Simulation summary

Calculations on the P21/c monoclinic phase of HfO2 with Mg dopants on 6.25% of cation sites and Mo co-dopants on 6.25% (fully relaxed Hf28Mg2Mo2O64 supercell, one special quasi-random structure) with HSE06 on r2SCAN+rVV10 geometries (remark: not checked against measurements) yield an energy relative to the polar Pca21 phase of -59.3 meV per formula unit.
With r2SCAN+rVV10, we obtain for the tetragonal phase of ZrO2 (space group P42/nmc) with N and H substituted on 3.12% and 3.12% of the anion sites, respectively (Zr32O60N2H2 supercell, zero stress) (remark: this method missed its lab check) an energy relative to the polar Pca21 phase of 19.0 meV per formula unit.
Calculations on the antipolar Pbca phase of HfO2 with Ba and Ta substituted on 3.12% and 6.25% of the cation sites, respectively (fully relaxed Hf29Ta2BaO64 supercell, one special quasi-random structure) with PBEsol (remark: not checked against measurements) yield an energy relative to the polar Pca21 phase of -17.0 meV per formula unit.
Calculations on the antipolar Pbca phase of HfO2 with Ca and W substituted on 6.25% and 6.25% of the cation sites, respectively (fully relaxed Hf28Ca2W2O64 supercell, one special quasi-random structure) with PBEsol (remark: not checked against measurements) yield an energy relative to the polar Pca21 phase of -14.6 meV per formula unit.
With PBEsol, we obtain for tetragonal (P42/nmc) ZrO2 with Mg on 3.12% of the cation sites and Mo on 3.12% of the cation sites (stress-free, one quasi-random Zr30MgMoO64 cell) (remark: the same calculation in r2SCAN+rVV10 missed its lab check) an energy relative to the polar Pca21 phase of 10.5 meV per formula unit.
Calculations on monoclinic (P21/c) HfO2 with Si on 3.12% of the cation sites and Sn on 3.12% of the cation sites (stress-free, one quasi-random Hf30SiSnO64 cell) with PBEsol (remark: not checked against measurements) yield an energy relative to the polar Pca21 phase of -55.2 meV per formula unit.
With PBEsol, we obtain for centrosymmetric orthorhombic (Pbcn) HfO2 with Sr dopants on 6.25% and W dopants on 6.25% of the metal sites (fully relaxed Hf28Sr2W2O64 supercell, one special quasi-random structure) (remark: not checked against measurements) an energy relative to the polar Pca21 phase of 32.7 meV per formula unit.
Calculations on ZrO2 in the tetragonal P42/nmc phase with 6.25% scandium and 3.12% molybdenum substitution on the cation sublattice (fully relaxed Zr29Sc2MoO64 supercell, one special quasi-random structure) with PBEsol (remark: the same calculation in r2SCAN+rVV10 missed its lab check) yield an energy relative to the polar Pca21 phase of 15.8 meV per formula unit.